SiH2F2 adsorbed on Si-terminated tetragonal MoSi2(112)
functional: r2SCAN+rVV10//rev-vdW-DF2
remark: the same calculation in rev-vdW-DF2 missed its lab check
adsorption energy (negative if bound): -0.27 eV
formation energy (against HF(g), SiH4(g) and H2(g)): -2.87 eV

initially bare wurtzite ZnO(10-10), after replacing 8.9 O per nm² by S, 1.34 nm² cell
functional: r2SCAN+rVV10
remark: a rebuilt layer, which a real surface needn't reach
mean Bader charge before the modification (surface Zn bonded to 1 S of the added atoms): 1.28 e
mean Bader charge after the modification (surface Zn bonded to 1 S of the added atoms): 1.18 e
mean length of the intact back bonds to O before the modification (surface Zn bonded to 1 S of the added atoms): 1.966 Å
mean length of the intact back bonds to O after the modification (surface Zn bonded to 1 S of the added atoms): 1.964 Å